DFT results

Compound & System & Method & Remark & Result \\
\hline
N_O defect near the interface between amorphous HfO2 and the amorphous SiO2 beneath it & 1.3 Å into the amorphous HfO2 from interface 1, at a site bonded to 3 Hf, Fermi level at the VBM of amorphous HfO2, against N2 molecules and O2 molecules & r²SCAN & one site in one model; includes a wider rearrangement of the stack; an unsure charge correction; not checked against measurements & formation energy (charge +3) 1.93 eV \\
CH2CH2I adsorbed on Rh(111) precovered with 9.9 CO per nm² & 1.01 nm² cell & optB88-vdW//rev-vdW-DF2 & the same calculation in rev-vdW-DF2 missed its lab check on clean surfaces & formation energy (against CH4(g), HI(g) and H2(g)) 1.50 eV \\
interstitial-type H defect near the boundary of non-crystalline Al2O3 on non-crystalline SiO2 & 2.6 Å into the amorphous Al2O3 from interface 1, bonded to 1 O at charge +1, bonded to 2 Al at charge -1, Fermi level at the VBM of amorphous Al2O3, against H2 molecules & r²SCAN & one site in one model; includes a wider rearrangement of the stack; the H stays a proton, with its electrons on the stack's own atoms; not checked against measurements & formation energy (charge 0) 1.79 eV \\
adsorbed CCHCHCCCHCHC on Ir(100) & - & r2SCAN+rVV10//rev-vdW-DF2 & the same calculation in rev-vdW-DF2 missed its lab check & formation energy (against CH4(g) and H2(g)) 7.80 eV \\
atomic Al adsorbed on Al-terminated Al3Ta(110) precovered with 17.2 Al per nm² & 1.4 nm² cell & RPBE//rev-vdW-DF2 & the same calculation in rev-vdW-DF2 missed its lab check on clean surfaces & formation energy (against Al(s)) 0.44 eV; change in adsorption energy from the clean surface (positive if weaker) 0.19 eV \\
germanium monovacancy near the interface of HfO2 with the (001) face of germanium & 3.2 Å into the Ge from interface 1, the upper (001) face of Ge against HfO2, at a site bonded to 4 Ge, Fermi level at the VBM of Ge, against Ge & HSE & one site in one model; includes a wider rearrangement of the stack; an unsure charge correction; not checked against measurements & formation energy (charge +4) 0.01 eV; formation energy (charge +3) -0.14 eV; formation energy (charge +2) -0.16 eV; formation energy (charge +1) 0.40 eV \\
cyclo[CH2CHCHCHCHCH] adsorbed on Ru/Si-terminated CsCl-type RuSi(110) precovered with 14.4 Si per nm² & 0.97 nm² cell & r2SCAN+rVV10//rev-vdW-DF2 & the same calculation in rev-vdW-DF2 missed its lab check on clean surfaces & formation energy (against CH4(g) and H2(g)) 6.40 eV; change in adsorption energy from the clean surface (positive if weaker) 0.22 eV \\
CH2CCHC(CH2)O adsorbed on Al/Ru-terminated RuAl(110) & - & rev-vdW-DF2 & this method missed its lab check & formation energy (against CH4(g), H2O(g) and H2(g)) 4.50 eV \\
Sb on Si's site near the interface of SiO2 on Si(001) (model 3) & 1.2 Å into the amorphous SiO2 from interface 2, at a site bonded to 4 O, Fermi level at the VBM of Si, against rhombohedral Sb and Si & r²SCAN & one site in one model; includes a wider rearrangement of the stack; not checked against measurements & formation energy (charge -1) 5.71 eV \\
COH adsorbed on Al-terminated D023-ZrAl3(110) & - & rev-vdW-DF2 & this method missed its lab check & formation energy (against CH4(g), H2O(g) and H2(g)) 2.32 eV \\
Ta(CH2) adsorbed on the nitrogen-terminated (10-11) face of epsilon-phase TaN & - & r2SCAN+rVV10//rev-vdW-DF2 & the same calculation in rev-vdW-DF2 missed its lab check & formation energy (against Ta(s), CH4(g) and H2(g)) 1.32 eV \\
atomic Ni on Si-terminated NiSi2(111) with 15.6 Ni per nm² preadsorbed & 1.15 nm² cell & optB88-vdW//rev-vdW-DF2 & the same calculation in rev-vdW-DF2 missed its lab check on clean surfaces & formation energy (against Ni(s)) 0.65 eV; change in adsorption energy from the clean surface (positive if weaker) 0.88 eV \\
atomic O on Si-terminated Mo3Si(110) with 14.8 O per nm² preadsorbed & 1.35 nm² cell & r2SCAN+rVV10//rev-vdW-DF2 & the same calculation in rev-vdW-DF2 missed its lab check on clean surfaces; the surface itself rearranges; the layer rearranges into a higher form than its reference, and a lower one may exist; the layer has a lower arrangement that the search missed & formation energy (against H2O(g) and H2(g)) -0.68 eV; change in adsorption energy from the clean surface (positive if weaker) -0.07 eV \\
SiFI adsorbed on the Co/Si-terminated CoSi2(110) surface & - & optB88-vdW//rev-vdW-DF2 & the same calculation in rev-vdW-DF2 missed its lab check & formation energy (against HF(g), SiH4(g), HI(g) and H2(g)) -2.88 eV \\
a-InGaZnO4:O_i & at a site where it rests at charge 0 as a peroxide ion, with O bonded to Ga at 1.86 Å, Ga at 2.25 Å, and O bonded to Zn at 1.92 Å, Fermi level at the conduction band minimum, against ½O2 & HSE & a learned potential made the glass; not checked against measurements, and a related check on crystals missed; one site in one model & formation energy (charge -2) -1.55 eV \\
Ga on Si's site near the interface of amorphous SiO2 on amorphous InGaZnO4 & 1.9 Å into the amorphous SiO2 from interface 1, at a site bonded to 4 O, Fermi level at the VBM of amorphous InGaZnO4, against α-Ga and Si & HISS & one site in one model; a hybrid's energy for a metal is a doubtful reference; not checked against measurements & formation energy (charge 0) 5.75 eV; formation energy (charge -1) 7.92 eV \\